Calculated properties

Compound	Space group	Functional	V/N [Å³/atom]
Ca2BC2N2(CN)	R3m	r²SCAN+rVV10	16.4
RbTi₃PbBi₄	P6/mmm	r2SCAN	31.0